With a collision-limit estimate on ωB97M(2)//PBE0-D3(BJ), we obtain for the gas-phase reaction AlMe(NH2)2 → AlMe(NH2) + NH2 (remark: not checked against measurements) an upper-bound log10 k(p→∞) at 200 °C, with k in s⁻¹ of -31.6, an upper-bound log10 k(p→∞) at 300 °C, with k in s⁻¹ of -22.9 and an upper-bound log10 k(p→∞) at 400 °C, with k in s⁻¹ of -16.8.
Calculations on the gas-phase reaction Cu(nacnac)(OH2) → Cu(nacnac) + H2O (nacnac: N,N'-dimethyl-2,4-pentanediiminato) with a collision-limit estimate on ωB97M(2)//PBE0-D3(BJ) (remark: not checked against measurements) yield an upper-bound log10 k(p→∞) at 200 °C, with k in s⁻¹ of 12.8.
With a collision-limit estimate on CCSD(T)//PBE0-D3(BJ), we obtain for the gas-phase reaction IrI3 → IrI2 + I (remark: not checked against measurements; a ground state's spin is unsure; spin-orbit coupling is treated only roughly; the program warned about an electronic state) an upper-bound log10 k(p→∞) at 200 °C, with k in s⁻¹ of 2.4, an upper-bound log10 k(p→∞) at 300 °C, with k in s⁻¹ of 4.6 and an upper-bound log10 k(p→∞) at 400 °C, with k in s⁻¹ of 6.2.
Calculations on the gas-phase reaction Cu(OiPr) → Cu + OiPr with a collision-limit estimate on ωB97M(2)//PBE0-D3(BJ) (remark: not checked against measurements) yield an upper-bound log10 k(p→∞) at 200 °C, with k in s⁻¹ of -13.2, an upper-bound log10 k(p→∞) at 300 °C, with k in s⁻¹ of -8.0 and an upper-bound log10 k(p→∞) at 400 °C, with k in s⁻¹ of -4.3.